Computed values

r²SCAN+rVV10 predicts that Pca2₁ HfO2 with 12.5% Sc on cation sites, compensated by vacancies on 3.12% of O sites (0 GPa, one Hf28Sc4O62 quasirandom supercell, spatially uniform +P to −P switching, cross-plane oxygen motion through Pbcm) (remark: not checked against measurements) has a ferroelectric switching barrier of 163.7 meV per formula unit, an energy difference between the reversed and initial states at fixed dopant positions of 7.0 meV per formula unit and a spontaneous polarization P_s (half the switched charge along c) of 69.9 μC/cm2.

B2GP-PLYP-D3(BJ)//ωB97X-D3(BJ) gives gaseous MnO2F (name: fluorodioxomanganese) (remark: not checked against measurements; the double hybrid and the other functionals disagree; a ground state's spin is unsure; spin-contaminated) a vertical ionization potential of 12.90 eV and an AEA of 2.27 eV.

r2SCAN predicts that a Ga atom (bonded to 4 O; 2.39 Å from the defect) at interstitial H (charge +1; as a hydroxyl; nearest metals Zn at 2.4 Å, Ga at 2.4 Å, In at 2.4 Å, Ga at 2.8 Å and In at 2.8 Å) in a-InGaZnO (In:Ga:Zn = 1:2:1) (remark: not checked against measurements; a learned potential made the glass; without the cell's charged background, about 0.2 eV higher per unit of positive charge; with the core hole its sign may differ) has an initial-state gallium 1s core-electron binding energy minus its mean value in the film without defects of 0.41 eV and a defect-induced initial-state shift in the Ga 1s binding energy of the same atom of 0.23 eV.

ωB97M-V with measured sublimation enthalpies and rev-vdW-DF2's formation energy of the solid predicts that the reaction Rh(CH2CHCH2)3(g) + Al(CH3)3(g) + 7/3 H2(g) → RhAl(s) + 29/9 CH3CHCH2(g) + 7/3 CH4(g) (remark: this method missed its lab check) has an enthalpy of reaction at 298 K of -5.75 eV.